- La at the position of one Al atom in amorphous Al2O3 between Ru(0001) electrodes, 4.1 angstrom from the electrode's outer atomic plane at interface no. 1, inside non-crystalline Al2O3, bonding partners 5 O, 10.5×10¹³ per square centimetre: LAK (remark: one site in one model; the defect moves or rebonds away from this site; only its sign was checked against measurements) electron barrier shift (positive for an increase in effective work function) 0.28 eV